Simulation summary

1. orthorhombic CaLaIrZn [No. 38], -1.5% [001] uniaxial strain: r2SCAN calculated energy band gap 0.0 eV
2. cubic Zn₃GeO [No. 221]: HSE06 calculated energy band gap 0.0 eV
3. GdAgSe2 [I41md], at 3 GPa: HSE06 calculated energy band gap 1.0 eV
4. trigonal Cd₂Al₂O₄Se [No. 164]: HSE06+D3(BJ) calculated energy band gap 0.0 eV
5. CuGaTe2 [Pm], +1.6% biaxial strain in the (001) plane, other dimensions held: HSE06+D3(BJ) calculated energy band gap 0.7 eV [measured: unstrained CuGaTe2 (chalcopyrite, I-42d): band gap = 1.24 eV (direct)]
6. orthorhombic NaAs₃O₄Br₂ [No. 38]: LDA calculated energy band gap 1.2 eV
7. Al5As4P [I-4]: GW (G₀W₀@r2SCAN) calculated energy band gap 2.3 eV
8. orthorhombic Hg₇O₃Cl₂ [No. 57], biaxial ε_∥ = -2%, (001) plane: HSE06 calculated energy band gap 2.0 eV
9. tetragonal Zn₃FeS₄ [No. 121]: BLYP calculated energy band gap 0.0 eV
10. CuAu-type copper indium disulfide: LAK calculated energy band gap 0.5 eV [measured: CuInS2 (chalcopyrite): band gap = 1.5 eV (direct, rounded value)]
11. triclinic Fe₂Si₈As₃P₅ [No. 1], P1 ordered phase, 53% dissimilar pairs: r2SCAN calculated energy band gap 1.2 eV
12. monoclinic Ag₄Ge₂S₄TeSe [No. 8], biaxial ε_∥ = -1%, (001) plane: HSE06 calculated energy band gap 1.5 eV
13. trigonal Pt₂PdFe₃ [No. 156]: PBEsol calculated energy band gap 0.0 eV
14. monoclinic Co₂Fe₂Ni₃ [No. 8]: PBEsol+DMFT calculated energy band gap 0.0 eV
15. orthorhombic Sr₂PdPt₅Al₄ [No. 65]: HSE06 calculated energy band gap 0.0 eV
16. monoclinic MgCd₂Hg₂S₅ [No. 12]: OFR2 calculated energy band gap 0.0 eV
17. orthorhombic Mo₂IrCo₅ [No. 38]: MS-PBEl calculated energy band gap 0.0 eV
18. trigonal Hf₃ZrIn₂C₂ [No. 164], P3̄m1 ordered phase, 17% dissimilar pairs: r2SCAN calculated energy band gap 0.0 eV
19. monoclinic Li₂Ga₂S₃Te [No. 5]: r2SCAN calculated energy band gap 3.0 eV
20. LiSn2Cl5 [P1], +1% biaxial strain in the (001) plane: HSE06 calculated energy band gap 3.3 eV
21. orthorhombic SnSiN₂ [No. 46]: B1WC calculated energy band gap 1.4 eV
22. Zn2SnSiO6 [R3]: HSE06 calculated energy band gap 4.1 eV
23. rhombohedral InAlSe₂ [No. 166]: HSE06 calculated energy band gap 0.0 eV
24. In4PSb3 [I-42m], on the lattice of In4AsSb3: AM05 calculated energy band gap 0.0 eV